Computed values

Calculations on AgGaLa2Se5 (Cmc21, orthorhombic) (at 300 K) with r2SCAN+rVV10 yield a frequency below which heat is carried in 100 nm grains (50%) of 38 cm-1 and a frequency below which heat is carried in 100 nm grains (90%) of 140 cm-1.
Calculations on AlBi2NiO6 (R3, rhombohedral) (at 600 K) with r2SCAN+U yield a frequency below which heat is carried in 100 nm grains (50%) of 51 cm-1 and a frequency below which heat is carried in 100 nm grains (90%) of 223 cm-1.
With r2SCAN+rVV10, we obtain for K3P2Sc (Ibam, orthorhombic) (at 600 K) a frequency below which heat is carried in 100 nm grains (50%) of 49 cm-1 and a frequency below which heat is carried in 100 nm grains (90%) of 189 cm-1.
Calculations on BrMoS (F-43m, cubic) (at 300 K) with r²SCAN yield a frequency below which heat is carried in 100 nm grains (50%) of 59 cm-1 and a frequency below which heat is carried in 100 nm grains (90%) of 106 cm-1.
With r2SCAN+rVV10, we obtain for pyrite-type CdSe2 (Pa-3) (at 300 K) a frequency below which heat is carried in 100 nm grains (50%) of 46 cm-1 and a frequency below which heat is carried in 100 nm grains (90%) of 105 cm-1.
Calculations on CrMgO4 (Cmcm, orthorhombic) (at 300 K) with r²SCAN yield a frequency below which heat is carried in 100 nm grains (50%) of 115 cm-1 and a frequency below which heat is carried in 100 nm grains (90%) of 253 cm-1.
Calculations on PtVO4 (I41md) (at 300 K) with r²SCAN yield a frequency below which heat is carried in 100 nm grains (50%) of 111 cm-1 and a frequency below which heat is carried in 100 nm grains (90%) of 228 cm-1.
Calculations on BiCaClO2 (P21/m, monoclinic) (at 300 K) with r²SCAN yield a frequency below which heat is carried in 100 nm grains (50%) of 56 cm-1 and a frequency below which heat is carried in 100 nm grains (90%) of 340 cm-1.
Calculations on HoLiO2 (P21/c, monoclinic) (at 300 K) with r²SCAN yield a frequency below which heat is carried in 100 nm grains (50%) of 72 cm-1 and a frequency below which heat is carried in 100 nm grains (90%) of 284 cm-1.
With r2SCAN+rVV10, we obtain for Ba2FeS3 (Pnma, orthorhombic) (at 300 K) a frequency below which heat is carried in 100 nm grains (50%) of 52 cm-1 and a frequency below which heat is carried in 100 nm grains (90%) of 111 cm-1.
Calculations on KNaS (Pnma, orthorhombic) (at 300 K) with r²SCAN yield a frequency below which heat is carried in 100 nm grains (50%) of 65 cm-1 and a frequency below which heat is carried in 100 nm grains (90%) of 171 cm-1.
Calculations on O5SiSnSr (C2/c, monoclinic) (at 300 K) with r²SCAN yield a frequency below which heat is carried in 100 nm grains (50%) of 102 cm-1 and a frequency below which heat is carried in 100 nm grains (90%) of 317 cm-1.